Simulation summary

Measurements on B2O3 (phase not stated) find a formation enthalpy of -1271.9 kJ/mol, or -2.6365 eV/atom (single crystal, 298.15 K, fluorine combustion calorimetry). r2SCAN predicts that B₂O₃ (space group P2₁2₁2₁) has an energy of formation of -2.47 eV/atom.

r2SCAN gives Sc3C2Cl (space group P-3m1) an energy of formation of -1.20 eV/atom.